Calculated properties

Cd2Mg2SSe3 (Cm) by PBE+D3(BJ) (remark: doubtful: it includes the strain energy of another functional's geometry) → mixing enthalpy with respect to P3m1 MgCdS2 and P3m1 MgCdSe2 9.413 meV/atom